Calculated properties

Formula & Space group & System & Functional & Remark & top zone-centre optical mode [1/cm] \\
\hline
chalcopyrite AgAlS2 & I-42d & at 1.5 GPa & r2SCAN & without LO-TO splitting & 454 \\